Within PBE, Cs4BiNbBr9Cl3 [No. 8] is found to have a nearest-neighbor distance averaged over Br atoms of 2.700 Å and a nearest-neighbor distance averaged over Cl atoms of 2.615 Å.